{"formula": "La2Pt2Cu", "sg": "Immm", "xc": "DFT-r2SCAN", "number of electrons in occupied 5d states per La atom": 2.2, "occupied La 5d band center relative to the Fermi level [eV]": -2.68, "number of electrons in occupied 4f states per La atom": 0.2, "occupied La 4f band center relative to the Fermi level [eV]": -2.53, "number of electrons in occupied 5d states per Pt atom": 8.9, "occupied Pt 5d band center relative to the Fermi level [eV]": -3.58}
{"formula": "Ca3Ni4Sn2", "sg": "C2/m", "xc": "DFT-r2SCAN", "number of electrons in occupied 3d states per Ni atom": 9.0, "occupied Ni 3d band center relative to the Fermi level [eV]": -1.56, "number of electrons in occupied 5s states per Sn atom": 1.6, "occupied Sn 5s band center relative to the Fermi level [eV]": -8.00, "number of electrons in occupied 5p states per Sn atom": 3.6, "occupied Sn 5p band center relative to the Fermi level [eV]": -2.95}
{"formula": "C12H13CsO9", "sg": "P-1", "xc": "r2SCAN+rVV10", "number of electrons in occupied 2p states per O atom": 4.7, "barycentre of the filled part of the O 2p band referenced to the valence band edge Ev [eV]": -3.85}
{"formula": "RbTlNiBr6", "sg": "P312", "xc": "r2SCAN+U+rVV10", "number of electrons in occupied 4p states per Rb atom": 6.0, "barycentre of the filled part of the Rb 4p band referenced to the valence band edge Ev [eV]": -9.22, "number of electrons in occupied 6s states per Tl atom": 1.1, "barycentre of the filled part of the Tl 6s band referenced to the valence band edge Ev [eV]": -5.62, "number of electrons in occupied 6p states per Tl atom": 1.4, "number of electrons in occupied 3d states per Ni atom": 8.3}
{"formula": "Al(C4O4)(OH)·3H2O", "sg": "P-1", "xc": "r2SCAN+rVV10", "number of electrons in occupied 2p states per O atom": 4.9, "barycentre of the filled part of the O 2p band referenced to the valence band edge Ev [eV]": -4.64}
{"formula": "CaMg2At6", "sg": "C2/m", "xc": "r2SCAN+rVV10", "number of electrons in occupied 6p states per At atom": 5.6, "barycentre of the filled part of the At 6p band referenced to the valence band edge Ev [eV]": -1.49}
{"formula": "Ni5Ir", "sg": "Amm2", "xc": "DFT-r2SCAN", "number of electrons in occupied 3d states per Ni atom": 8.8, "occupied Ni 3d band center relative to the Fermi level [eV]": -2.32, "number of electrons in occupied 5d states per Ir atom": 8.0, "occupied Ir 5d band center relative to the Fermi level [eV]": -3.90}
{"formula": "Pa2U2Se7", "sg": "Imm2", "xc": "DFT-r2SCAN", "number of electrons in occupied 4p states per Se atom": 4.4, "occupied Se 4p band center relative to the Fermi level [eV]": -3.58}
{"formula": "Hf2ZrAu4Sn4", "sg": "I-42m", "xc": "DFT-r2SCAN", "number of electrons in occupied 5s states per Sn atom": 1.5, "barycentre of the filled part of the Sn 5s band referenced to the valence band edge Ev [eV]": -7.61, "number of electrons in occupied 5p states per Sn atom": 3.1, "barycentre of the filled part of the Sn 5p band referenced to the valence band edge Ev [eV]": -2.77}
{"formula": "SrAuScSe3", "sg": "P21/m", "xc": "DFT-r2SCAN", "number of electrons in occupied 5d states per Au atom": 9.7, "barycentre of the filled part of the Au 5d band referenced to the valence band edge Ev [eV]": -4.35, "number of electrons in occupied 3d states per Sc atom": 1.6, "number of electrons in occupied 4p states per Se atom": 4.9, "barycentre of the filled part of the Se 4p band referenced to the valence band edge Ev [eV]": -3.08}
{"formula": "Ca2Pd4SnGe3", "sg": "P-4m2", "xc": "DFT-r2SCAN", "number of electrons in occupied 4d states per Pd atom": 9.3, "occupied Pd 4d band center relative to the Fermi level [eV]": -3.60, "number of electrons in occupied 5s states per Sn atom": 1.4, "occupied Sn 5s band center relative to the Fermi level [eV]": -7.66, "number of electrons in occupied 5p states per Sn atom": 2.8, "occupied Sn 5p band center relative to the Fermi level [eV]": -3.32}
{"formula": "Sc3AuAl3Sn2", "sg": "P-62m", "xc": "DFT-r2SCAN", "number of electrons in occupied 3d states per Sc atom": 1.9, "occupied Sc 3d band center relative to the Fermi level [eV]": -2.03, "number of electrons in occupied 5d states per Au atom": 9.5, "occupied Au 5d band center relative to the Fermi level [eV]": -6.38, "number of electrons in occupied 3p states per Al atom": 2.4, "occupied Al 3p band center relative to the Fermi level [eV]": -4.01}
{"formula": "C14H12BrNO2", "sg": "Pc", "xc": "r2SCAN+rVV10", "number of electrons in occupied 2p states per N atom": 3.5, "barycentre of the filled part of the N 2p band referenced to the valence band edge Ev [eV]": -4.44, "number of electrons in occupied 4p states per Br atom": 5.0, "barycentre of the filled part of the Br 4p band referenced to the valence band edge Ev [eV]": -2.74}
{"formula": "Y3Cu4P4O2", "sg": "I4/mmm", "xc": "DFT-r2SCAN", "number of electrons in occupied 4d states per Y atom": 1.7, "occupied Y 4d band center relative to the Fermi level [eV]": -3.84, "number of electrons in occupied 3d states per Cu atom": 9.7, "occupied Cu 3d band center relative to the Fermi level [eV]": -3.58, "number of electrons in occupied 3p states per P atom": 4.0, "occupied P 3p band center relative to the Fermi level [eV]": -3.99}
{"formula": "C26H12N4S2", "sg": "P-1", "xc": "r2SCAN+rVV10", "number of electrons in occupied 2p states per C atom": 2.7, "barycentre of the filled part of the C 2p band referenced to the valence band edge Ev [eV]": -5.35, "number of electrons in occupied 1s states per H atom": 0.7, "barycentre of the filled part of the H 1s band referenced to the valence band edge Ev [eV]": -6.20, "number of electrons in occupied 2p states per N atom": 3.5, "barycentre of the filled part of the N 2p band referenced to the valence band edge Ev [eV]": -3.97}
{"formula": "Pd5Ag2Sn", "sg": "I4/mmm", "xc": "DFT-r2SCAN", "number of electrons in occupied 5p states per Sn atom": 2.4, "occupied Sn 5p band center relative to the Fermi level [eV]": -4.24}
{"formula": "PdPt14Zn", "sg": "Amm2", "xc": "DFT-r2SCAN", "number of electrons in occupied 4d states per Pd atom": 9.3, "occupied Pd 4d band center relative to the Fermi level [eV]": -2.90, "number of electrons in occupied 5d states per Pt atom": 9.0, "occupied Pt 5d band center relative to the Fermi level [eV]": -3.37, "number of electrons in occupied 3d states per Zn atom": 10, "occupied Zn 3d band center relative to the Fermi level [eV]": -7.19}
{"formula": "V3Sb(PO4)4", "sg": "Pm", "xc": "r2SCAN+U", "number of electrons in occupied 3p states per P atom": 1.0, "barycentre of the filled part of the P 3p band referenced to the valence band edge Ev [eV]": -6.84, "number of electrons in occupied 2p states per O atom": 5.0, "barycentre of the filled part of the O 2p band referenced to the valence band edge Ev [eV]": -4.67}
{"formula": "K2HgBrCl3", "sg": "R-3m", "xc": "r2SCAN+rVV10", "number of electrons in occupied 3p states per K atom": 6.0, "barycentre of the filled part of the K 3p band referenced to the valence band edge Ev [eV]": -11.37, "number of electrons in occupied 5d states per Hg atom": 10, "barycentre of the filled part of the Hg 5d band referenced to the valence band edge Ev [eV]": -4.96, "number of electrons in occupied 4p states per Br atom": 5.7, "barycentre of the filled part of the Br 4p band referenced to the valence band edge Ev [eV]": -0.55}
{"formula": "Sr2Pd3AlGe4", "sg": "P-4m2", "xc": "DFT-r2SCAN", "number of electrons in occupied 4d states per Pd atom": 9.3, "occupied Pd 4d band center relative to the Fermi level [eV]": -3.46, "number of electrons in occupied 3p states per Al atom": 2.1, "occupied Al 3p band center relative to the Fermi level [eV]": -4.07, "number of electrons in occupied 4s states per Ge atom": 1.5, "occupied Ge 4s band center relative to the Fermi level [eV]": -8.60}
{"formula": "Y2CuGe4O12", "sg": "P-1", "xc": "r2SCAN+U", "number of electrons in occupied 4p states per Ge atom": 1.0, "barycentre of the filled part of the Ge 4p band referenced to the valence band edge Ev [eV]": -4.21, "number of electrons in occupied 2p states per O atom": 5.0, "barycentre of the filled part of the O 2p band referenced to the valence band edge Ev [eV]": -2.46}
{"formula": "CrNi2Cu", "sg": "P4/mmm", "xc": "DFT-r2SCAN", "number of electrons in occupied 3d states per Cr atom": 5.1, "occupied Cr 3d band center relative to the Fermi level [eV]": -2.27, "number of electrons in occupied 3d states per Ni atom": 8.9, "occupied Ni 3d band center relative to the Fermi level [eV]": -1.89, "number of electrons in occupied 3d states per Cu atom": 9.7, "occupied Cu 3d band center relative to the Fermi level [eV]": -2.92}
{"formula": "Sc4CP2", "sg": "Pbam", "xc": "DFT-r2SCAN", "number of electrons in occupied 3d states per Sc atom": 1.8, "number of electrons in occupied 2p states per C atom": 3.5, "occupied C 2p band center relative to the Fermi level [eV]": -2.54, "number of electrons in occupied 3p states per P atom": 4.1, "occupied P 3p band center relative to the Fermi level [eV]": -3.21}
{"formula": "TlCr2OsO8", "sg": "Cmmm", "xc": "r2SCAN+U", "number of electrons in occupied 6s states per Tl atom": 0.8, "occupied Tl 6s band center relative to the Fermi level [eV]": -5.98, "number of electrons in occupied 6p states per Tl atom": 0.6, "occupied Tl 6p band center relative to the Fermi level [eV]": -4.48, "number of electrons in occupied 3d states per Cr atom": 4.0, "occupied Cr 3d band center relative to the Fermi level [eV]": -2.86}
{"formula": "Ti4Ni15Ga", "sg": "P4/mmm", "xc": "DFT-r2SCAN", "number of electrons in occupied 4p states per Ga atom": 2.6, "occupied Ga 4p band center relative to the Fermi level [eV]": -4.31}
{"formula": "half-Heusler DyPtSb", "xc": "DFT-r2SCAN", "number of electrons in occupied 5d states per Dy atom": 2.2, "barycentre of the filled part of the Dy 5d band referenced to the valence band edge Ev [eV]": -3.08, "number of electrons in occupied 5d states per Pt atom": 9.0, "barycentre of the filled part of the Pt 5d band referenced to the valence band edge Ev [eV]": -3.85, "number of electrons in occupied 5s states per Sb atom": 1.5, "barycentre of the filled part of the Sb 5s band referenced to the valence band edge Ev [eV]": -10.18}
{"formula": "Cs3Ag2BaBr9", "sg": "P-3m1", "xc": "r2SCAN+rVV10", "number of electrons in occupied 5p states per Cs atom": 6.0, "occupied Cs 5p band center relative to the Fermi level [eV]": -7.41, "number of electrons in occupied 4d states per Ag atom": 9.6, "occupied Ag 4d band center relative to the Fermi level [eV]": -3.68, "number of electrons in occupied 5p states per Ba atom": 6.0, "occupied Ba 5p band center relative to the Fermi level [eV]": -11.75}
{"formula": "CsMgTiI6", "sg": "C2", "xc": "r2SCAN+U+rVV10", "number of electrons in occupied 5p states per Cs atom": 6.0, "barycentre of the filled part of the Cs 5p band referenced to the valence band edge Ev [eV]": -7.84, "number of electrons in occupied 3d states per Ti atom": 2.5, "barycentre of the filled part of the Ti 3d band referenced to the valence band edge Ev [eV]": -1.60, "number of electrons in occupied 5p states per I atom": 5.5, "barycentre of the filled part of the I 5p band referenced to the valence band edge Ev [eV]": -1.73}
{"formula": "Nb4CoPt3", "sg": "Pmm2", "xc": "DFT-r2SCAN", "number of electrons in occupied 4d states per Nb atom": 4.3, "occupied Nb 4d band center relative to the Fermi level [eV]": -2.45, "number of electrons in occupied 3d states per Co atom": 7.7, "occupied Co 3d band center relative to the Fermi level [eV]": -2.30, "number of electrons in occupied 5d states per Pt atom": 8.8, "occupied Pt 5d band center relative to the Fermi level [eV]": -4.19}
{"formula": "Sr4SeBr6", "sg": "P42/nmc", "xc": "r2SCAN+rVV10", "number of electrons in occupied 4p states per Se atom": 5.5, "barycentre of the filled part of the Se 4p band referenced to the valence band edge Ev [eV]": -0.10, "number of electrons in occupied 4p states per Br atom": 5.8, "barycentre of the filled part of the Br 4p band referenced to the valence band edge Ev [eV]": -1.97}
{"formula": "La2Co4GeSi3", "sg": "P4mm", "xc": "DFT-r2SCAN", "number of electrons in occupied 5d states per La atom": 2.3, "occupied La 5d band center relative to the Fermi level [eV]": -2.86, "number of electrons in occupied 4f states per La atom": 0.2, "occupied La 4f band center relative to the Fermi level [eV]": -1.96, "number of electrons in occupied 3d states per Co atom": 7.9, "occupied Co 3d band center relative to the Fermi level [eV]": -2.03}
{"formula": "CaNi5Zn7", "sg": "Imm2", "xc": "DFT-r2SCAN", "number of electrons in occupied 3d states per Ni atom": 9.0, "occupied Ni 3d band center relative to the Fermi level [eV]": -1.77, "number of electrons in occupied 3d states per Zn atom": 10, "occupied Zn 3d band center relative to the Fermi level [eV]": -7.48}